Computed values

Crystal  Symmetry  System  Functional  Remark  Result
trigonal YF3 (yttrium fluoride)  P-3c1, #165  (0001)-oriented surface, film thickness 6.9 Å  r2SCAN  -  CBM depth below vacuum 1.2 eV
orthorhombic LaO3(001) slab  Cmcm, #63  film thickness 10.4 Å  HISS  doubtful: it includes the strain energy of another functional's geometry  surface energy σ 0.6 J m-2
Co3PtPd2  -  thin film exposing the (100) face, ca. 11 Å thick, in the ordered crystal's own setting  HISS  -  theoretical bandgap 0.0 eV
CaAl3Ge  P1  neutral Al vacancy (site 1 of 3), 25-atom cell, from the pure elements  PBEsol  -  formation energy E_f 0.1 eV
tetragonal Sc4RhPd3(110) slab  P4/mmm, #123  film thickness 9.1 Å  r2SCAN  -  E_vac − E_F 3.7 eV
monoclinic HfMoZr2Se8  C2/m, #12  -  PET-OMat-S (machine-learned potential)  doubtful: it includes the strain energy of another functional's geometry  enthalpy of formation -1.1 eV atom⁻¹
triclinic Y2NiPd7P4  P-1, #2  closely spaced impurity pair  HSE06  -  average DOS within approximately ±0.4 eV of the Fermi level 0.297 states/eV per atom
hexagonal BaPt2In  P6_3/mmc, #194  -  r2SCAN  -  a 4.655 Å; c 11.10 Å
tetragonal Rb2CrCl4 (rubidium tetrachlorochromate(II))  I4/mmm, #139  (100)-oriented surface, film thickness 12.4 Å  SevenNet-0 (machine-learned potential)  -  surface energy σ 0.2 J m-2
cubic Tl3TaS4  I-43m, #217  Hg_Tl center, 1 of 12 replaced  SCAN+rVV10  doubtful: it includes the strain energy of another functional's geometry  energy of substitution 1.6 eV
rhombohedral SrNiCu2Ga4(10-10) slab  R-3m, #166  film thickness 4.7 Å  PBEsol  -  theoretical bandgap 0.0 eV
trigonal HfPdNiAl  P-3m1, #164  -  HSE06  -  theoretical bandgap 0.0 eV
tetragonal Yb2NbAsO8  I-4m2, #119  -  PBEsol  -  longitudinal sound velocity v_l (polycrystalline) 5.723 km s⁻¹; isotropic aggregate V_S 2.833 km s⁻¹; θ_D from the mean sound velocity 401.0 K
tetragonal Ba4BiSe2  I4_1/amd, #141  Y_Ba center, 1 of 16 replaced  PET-OMAD-S (machine-learned potential)  -  energy of substitution 1.2 eV
trigonal Pd2AuCuSn4  P-3m1, #164  -  PBEsol  doubtful  average DOS within approximately ±0.2 eV of the Fermi level 0.377 states/eV per atom
tetragonal YRu4P2  P4_2/mnm, #136  -  PBEsol  -  elastic stiffness c33 393.3 GPa; elastic stiffness c44 75.21 GPa; Voigt-Reuss-Hill Poisson ratio ν_VRH 0.335; longitudinal sound velocity v_l (polycrystalline) 6.266 km s⁻¹; isotropic aggregate V_S 3.119 km s⁻¹; θ_D from the mean sound velocity 426.0 K
Nb2Ru  Fmmm  -  HSE06  -  average volume per atom 16 Å3/atom
tetragonal ordered Ba0.5Sr0.5AgTeF  P4mm, #99  Cl_F center, 1 of 8 replaced  BEEF-vdW  doubtful: it includes the strain energy of another functional's geometry  energy of substitution 2.5 eV
tetragonal TiIr2Ga(100) slab  I4/mmm, #139  film thickness 4.1 Å  r2SCAN  -  mean nearest-neighbour distance 2.415 Å; slab thickness between the outermost nuclei 2.929 Å; shortest interatomic distance d_min 2.374 Å
Ga2AlBAs4  P-42m  neutral B-on-As antisite, 64-atom cell  HSE06  -  theoretical width of the largest electronic gap close to E_F 0.971 eV; theoretical gap between the highest occupied and lowest unoccupied levels 0.000 eV
tetragonal BaMgBiH(100) slab  P4/nmm, #129  film thickness 9.4 Å  r2SCAN  -  surface energy σ 0.6 J m-2
tetragonal ordered Zr0.2Ti0.8Fe(110) slab  P4/mmm, #123  film thickness 6.3 Å  PBEsol  -  average DOS within approximately ±0.2 eV of the Fermi level 1.100 states/eV per atom; max. atomic spin moment m_s 1.177 μB
monoclinic V2CuGa(001) slab  P2_1/m, #11  film thickness 8.3 Å  PBEsol  -  surface energy σ 1.3 J m-2
trigonal TaMo2N3  P-31m, #162  -  vdW-DF-C09  -  average DOS within approximately ±0.4 eV of the Fermi level 0.420 states/eV per atom